Simulation summary

compound & space group & system & method & remark & result \\
\hline
AsIMo & Pnma & (001) biaxial strain, ε = -1% & PBE+D3(BJ) & - & volume 22 Å³/atom \\
ordered In$_{0.2}$Ga$_{0.8}$As$_{0.2}$Sb$_{0.8}$ & R3m & - & MACE-MPA-0 (machine-learned potential) & - & formation energy -0.2 eV/atom \\
Ba$_{2}$O$_{6}$SnZr & P4/mmm & (001) biaxial strain, ε = +1% & WC & - & electron effective mass 0.31 m_e \\
Hf$_{2}$IrSi$_{4}$Ti & Pm & - & PET-OMAD-S (machine-learned potential) & - & volume 15 Å³/atom \\
CoNiPd$_{2}$ & P4/mmm & (110) biaxial strain, ε = +3% & PBE & - & lattice constant a 3.841 Å; lattice constant c 3.744 Å; density 9.946 g/cm³; mean distance to the nearest neighbour 2.647 Å; shortest distance from Co to its first shell of neighbours 2.647 Å; longest distance from Co to its first shell of neighbours 2.784 Å \\
ordered YSc$_{2.5}$Ga$_{0.5}$N$_{4}$ & C222 & - & LDA & - & formation energy -2.0 eV/atom \\
ordered W$_{0.5}$Mo$_{0.5}$Se$_{2}$ & Pmmn & uniaxial strain ∥ [010]: -0.5% & MACE-MPA-0+D3(BJ) (machine-learned potential) & without LO-TO splitting & highest zone-center phonon 321 cm-1 \\
ordered In$_{0.25}$Sc$_{0.5}$Al$_{0.25}$N & P3m1 & - & PET-OMAD-S (machine-learned potential) & - & volume 14 Å³/atom \\